Zn4CdMgO6 in P2/m, neutral cadmium antisite on the zinc site (site 2 of 2), 24-atom cell, from the pure elements
functional: PBEsol
formation energy: 1.30 eV

MoWP2Cl2 in P3m1, neutral missing phosphorus atom (next to 3 Mo), 24-atom cell, from the pure elements
functional: PBE
remark: doubtful: it includes the strain energy of another functional's geometry
formation energy: 2.17 eV

TaNbCN in Pmm2, neutral H interstitial, 32-atom cell, from the pure elements
functional: r2SCAN+SOC
remark: doubtful: it includes the strain energy of another functional's geometry
formation energy: -0.15 eV

Sn2Li5 in R-3m, neutral missing tin atom, 28-atom cell, Sn-rich
functional: r2SCAN+rVV10
remark: doubtful: it includes the strain energy of another functional's geometry
formation energy: 1.88 eV